| formula | case | functional | maximum displacement of the membrane atoms [Å] | total magnetic moment [μ_B] |
|---|---|---|---|---|
| one molecule of CH4 on a pristine free-standing double layer of hexagonal SiO2 | in its well within the opening | r2SCAN+rVV10 | 0.10 | 0.00 |